DFT results

- Ce$_{6}$MgN$_{8}$ (Fm$\bar{3}$m, cubic): r²SCAN magnetic moment 0.0 μB/atom